DFT results

EAM (force field) run on TaW3 [Ama2] finished: volume = 17.1 Å³/atom
rigid-ion Morse (force field) run on ordered Mg0.4Zn0.6O [Imm2], -1.5% (001) biaxial strain finished: volume = 11.8 Å³/atom